Calculated properties

DFT (r2SCAN) predicts that the Hf1 Mn1(100) surface (Pm-3m, cubic) has a γ_surf of 1.65 J/m².

DFT (r2SCAN) predicts that the (10-14) surface of InCrO3 (R3c) (remark: may be polar) has a γ_surf of 1.83 J/m².

r²SCAN+rVV10 gives a (001) slab of metaboric acid (HBO2) (P212121, orthorhombic) a γ_surf of 0.42 J/m².

DFT (r2SCAN) gives the N2 Ti4 Zn1(130) surface (Cmcm, orthorhombic) a γ_surf of 1.91 J/m².

DFT (r2SCAN) predicts that the (01-11) surface of ZnTiN2 (P3m1) (remark: may be polar) has a γ_surf of 1.52 J/m².

DFT (r2SCAN) gives the Be1 Co2(013) surface (Pnma, orthorhombic) a γ_surf of 2.32 J/m².

r²SCAN+U+rVV10 predicts that the (110) surface of NaMnVO4 (Pnma) has a γ_surf of 0.82 J/m².

DFT (r2SCAN) gives the H30 Li6 Mn5 Nb4(010) surface (Imm2, orthorhombic) a γ_surf of 0.87 J/m².

DFT (r2SCAN) predicts that the Al2 Be1 In1 N5 Si1(10-1) surface (P1, triclinic) has a γ_surf of 1.81 J/m².

DFT (r2SCAN) predicts that the (100) surface of Mn5ZnN2 (Cmmm) has a γ_surf of 1.15 J/m².

DFT (r2SCAN) predicts that the Al1 Co2 Si2(02-21) surface (P3m1, trigonal) (spin-unpolarized) has a γ_surf of 2.08 J/m².

DFT (r2SCAN) predicts that the Ce2 Se4 Sr1(110) surface (I-42d, tetragonal) has a γ_surf of 0.69 J/m².

DFT (r2SCAN) predicts that the Fe6 Mn2 Zr1(103) surface (I41/amd, tetragonal) has a γ_surf of 2.27 J/m².

DFT (LDA) predicts that the rock-salt thorium nitride(210) surface has a γ_surf of 1.85 J/m².

DFT (r2SCAN) gives the (10-11) surface of Mn3Rh4Ge (R-3m) a γ_surf of 1.52 J/m².

r²SCAN+rVV10 gives the rock-salt lead polonide(100) surface a γ_surf of 0.33 J/m².

DFT (r2SCAN) predicts that the chalcopyrite zinc germanium diphosphide(110) surface has a γ_surf of 0.89 J/m².

DFT (r2SCAN) gives the Co2 La1(101) surface (I41/amd, tetragonal) a γ_surf of 1.32 J/m².

DFT (r2SCAN) gives the Mg1 Na2 S3 Yb1(101) surface (Pnma, orthorhombic) (remark: may be polar) a γ_surf of 0.69 J/m².

DFT (r2SCAN) gives the As7 Cs1 Ni4(0001) surface (R-3, rhombohedral) (spin-unpolarized) (remark: may be polar) a γ_surf of 0.07 J/m².

DFT (r2SCAN) predicts that the Bi1 F2 N1 O1 Po1(010) surface (Pmm2, orthorhombic) has a γ_surf of 0.34 J/m².

DFT (r2SCAN) gives the C6 Nb1 Pb3 Zr8(0001) surface (P63/mcm, hexagonal) a γ_surf of 1.57 J/m².

DFT (r2SCAN) gives the (203) surface of Ti2TaC3 (Pnma) a γ_surf of 1.70 J/m².

DFT (r2SCAN) predicts that the Ca5 Co6 La1 N6(130) surface (C222, orthorhombic) has a γ_surf of 1.52 J/m².